DFT results

HISS+SOC predicts that Ba2Zn3CdO6 [C2] (remark: doubtful: it includes the strain energy of another functional's geometry) has an excess enthalpy over a mechanical mixture of Immm BaZn2O3 and Immm BaCd2O3 of 18.25 meV/atom.